Computed values

According to DFT (PBE), delta′-Ti2N (I41/amd) (at 2.5 GPa) has a density of electronic states g(E) within roughly 0.2 eV on either side of the Fermi level of 0.422 states/eV per atom.

According to DFT-LDA, SnTe₂ (#164) has a density of electronic states g(E) within roughly 0.2 eV on either side of the Fermi level of 0.556 states/eV per atom and a ⟨v_F⟩ of 9.564 10⁵ m/s.

At the r2SCAN meta-GGA level, Ti (#191) (remark: doubtful: the average over energy may be far from the value at the Fermi level itself, and can even change the other way) shows a density of electronic states g(E) within roughly 0.2 eV on either side of the Fermi level of 0.798 states/eV per atom.

According to r2SCAN+D3(BJ), ZrPtAs2Cl2 (P2/m) (remark: doubtful) has a density of electronic states g(E) within roughly 0.2 eV on either side of the Fermi level of 0.300 states/eV per atom.

According to DFT (PBEsol), Zr₅Al₂C₃ (#166) (+1.6% equibiaxial strain in (112̄0), other strain components zero) has a density of electronic states g(E) within roughly 0.2 eV on either side of the Fermi level of 0.310 states/eV per atom, a strain energy of 8.565 meV atom⁻¹ and a mean in-plane normal stress in the tension-positive convention of 5.105 GPa.

At the r2SCAN meta-GGA level, AgGaSeTe (#8) (ε = -2.4% along [001], all other strain components zero) shows a density of electronic states g(E) within roughly 0.2 eV on either side of the Fermi level of 0.350 states/eV per atom and a ⟨v_F⟩ of 6.848 10⁵ m/s.

According to r2SCAN meta-GGA, CoCu₃ (#123) has a density of electronic states g(E) within roughly 0.2 eV on either side of the Fermi level of 0.476 states/eV per atom, a ⟨v_F⟩ of 4.781 10⁵ m/s, a spin polarization around the Fermi energy of -44.20 % and a maximum site-projected spin moment of 1.871 Bohr magnetons.

According to r2SCAN meta-GGA, CuNiAl (#47) has a density of electronic states g(E) within roughly 0.2 eV on either side of the Fermi level of 0.397 states/eV per atom and a ⟨v_F⟩ of 6.620 10⁵ m/s.